DFT results

TmCuW2O8 (space group P2/c) | r2SCAN meta-GGA | electron DOS effective mass: 4.7 m_0 | 300 K effective density of conduction-band states NC: 2.6e+20 cm⁻³ | gap to the next-higher conduction band: 0.00 eV | hole mass: 3.1 m_0 | hole DOS effective mass: 3.2 m_0 | VB effective density of states at 300 K: 1.4e+20 cm⁻³
RbNaCdSe2 (space group P3m1) | r2SCAN+rVV10 | atomic volume: 29.3 Å^3/atom